Computed values

formula	case	theory	remark	result
melt-quenched amorphous InGaZnO$_4$ (quench rate 270 K/ps)	Zn atom (with a share of the trapped electrons; neighbours O at 2.06, 2.10 and 2.24 Å; nearest metal Zn at 2.57 Å; 1.67 Å from the defect) at an O vacancy (charge 0; the missing O was bonded to 1 In and 2 Zn; nearest metals Zn at 1.7 Å, Zn at 1.7 Å, In at 2.5 Å, Ga at 3.6 Å and Zn at 3.6 Å)	LAK on r2SCAN geometries	such values missed their lab check; a learned potential made the glass	QCC C_Q for Zn-67 19.6 MHz; asymmetry parameter of the nuclear quadrupole interaction 0.77
amorphous phase of In-Ga-Zn-O with 1:1:2 cation stoichiometry	Zn atom (bonded to 4 O at 1.94 to 2.08 Å), quenched, defect-free, sample ID 2	r2SCAN with semicore states	such values missed their lab check; a learned potential made the glass	QCC C_Q for Zn-67 24.4 MHz
amorphous phase of In-Ga-Zn-O with 1:3:6 cation stoichiometry	Zn atom (bonded to 4 O; 3.75 Å from the defect) at an O vacancy (charge 0; the missing O was bonded to 1 In and 2 Zn; nearest metals Zn at 1.6 Å, Zn at 1.7 Å, In at 1.9 Å, Zn at 3.0 Å and Zn at 3.0 Å)	HSE06 on r2SCAN geometries	such values missed their lab check; a learned potential made the glass; the sign means little, as η is near 1	QCC C_Q for Zn-67 -14.4 MHz
amorphous In-Ga-Zn oxide (In:Ga:Zn = 2:1:3)	Zn atom (bonded to 4 O at 1.94 to 1.99 Å), defect-free, quenched sample 2	r2SCAN	such values missed their lab check; a learned potential made the glass	QCC C_Q for Zn-67 13.1 MHz; asymmetry parameter of the nuclear quadrupole interaction 0.51
a-InZnO (In:Zn = 1:1)	Zn atom (bonded to 4 O at 1.96 to 2.06 Å), quenched, defect-free, sample ID 3	r2SCAN with semicore states	such values missed their lab check; a learned potential made the glass	QCC C_Q for Zn-67 18.6 MHz
amorphous phase of In-Ga-Zn-O with 3:1:2 cation stoichiometry	Zn atom (bonded to 4 O at 1.90 to 2.07 Å), quenched, defect-free, sample ID 6	HSE06 on r2SCAN geometries	such values missed their lab check; a learned potential made the glass	QCC C_Q for Zn-67 19.1 MHz
amorphous In-Zn oxide (In:Zn = 1:3)	Zn atom (bonded to 4 O at 1.89 to 2.14 Å), defect-free, quenched sample 1	LAK on r2SCAN geometries	such values missed their lab check; a learned potential made the glass	QCC C_Q for Zn-67 -24.2 MHz
a-InZnO (In:Zn = 1:2)	Zn atom (bonded to 4 O at 1.94 to 2.05 Å), quenched, defect-free, sample ID 1	HSE06 on r2SCAN geometries	such values missed their lab check; a learned potential made the glass	QCC C_Q for Zn-67 20.2 MHz
amorphous phase of In-Ga-Zn-O with 4:2:3 cation stoichiometry	Zn atom (bonded to 5 O; 3.65 Å from the defect) at an O vacancy (charge +2; the missing O was bonded to 4 In; nearest metals In at 2.3 Å, In at 2.3 Å, In at 2.6 Å, In at 2.6 Å and In at 3.3 Å)	HSE06 on r2SCAN geometries	such values missed their lab check; a learned potential made the glass	QCC C_Q for Zn-67 9.4 MHz
a-GaZnO (Ga:Zn = 1:5)	Zn atom (bonded to 3 O at 1.86 to 1.92 Å), quenched, defect-free, sample ID 1	r2SCAN with semicore states	such values missed their lab check; a learned potential made the glass	QCC C_Q for Zn-67 56.3 MHz
amorphous phase of In-Ga-Zn-O with 2:1:1 cation stoichiometry	Zn atom (bonded to 5 O; 3.49 Å from the defect) at interstitial H (charge -1; as H on metal; nearest metals In at 1.8 Å, Ga at 2.6 Å, Zn at 2.7 Å, Zn at 2.7 Å and In at 2.7 Å)	r2SCAN	such values missed their lab check; a learned potential made the glass; usually not the lowest form at this charge; includes a lasting rearrangement of the glass	QCC C_Q for Zn-67 21.7 MHz; asymmetry parameter of the nuclear quadrupole interaction 0.86
a-GaZnO (Ga:Zn = 1:2)	Zn atom (bonded to 4 O; 3.97 Å from the defect) at interstitial H (charge -1; as a hydroxyl; nearest metals Ga at 2.3 Å, Zn at 2.3 Å, Zn at 2.4 Å, Zn at 2.6 Å and Zn at 2.7 Å)	LAK on r2SCAN geometries	such values missed their lab check; a learned potential made the glass; metals trap two of the electrons, and in HSE06 such forms are almost never as stable as charge +1; includes a lasting rearrangement of the glass	QCC C_Q for Zn-67 36.5 MHz
amorphous phase of In-Ga-Zn-O with 2:2:1 cation stoichiometry	Zn atom (bonded to 4 O; 3.56 Å from the defect) at interstitial H (charge +1; as a hydroxyl; nearest metals Ga at 2.4 Å, In at 2.6 Å, In at 2.7 Å, In at 3.0 Å and Ga at 3.3 Å)	r2SCAN	such values missed their lab check; a learned potential made the glass; includes a lasting rearrangement of the glass; the sign means little, as η is near 1	QCC C_Q for Zn-67 -18.4 MHz; asymmetry parameter of the nuclear quadrupole interaction 0.97
amorphous In-Ga-Zn oxide (In:Ga:Zn = 1:3:2)	Zn atom (bonded to 4 O at 1.97 to 2.14 Å), defect-free, quenched sample 5	HSE06 on r2SCAN geometries	such values missed their lab check; a learned potential made the glass	QCC C_Q for Zn-67 -18.9 MHz
amorphous phase of In-Ga-Zn-O with 2:1:2 cation stoichiometry	Zn atom (bonded to 3 O and 1 H; to 4 O without the defect; 1.74 Å from the defect) at an O vacancy holding one H (charge -1; as H on metal; the missing O was bonded to 1 In, 1 Ga and 2 Zn; nearest metals Ga at 1.5 Å, In at 1.9 Å, Zn at 2.2 Å, In at 3.0 Å and In at 3.6 Å)	HSE06 on r2SCAN geometries	such values missed their lab check; a learned potential made the glass; metals trap two of the electrons, and in HSE06 such forms are almost never as stable as charge +1	QCC C_Q for Zn-67 35.1 MHz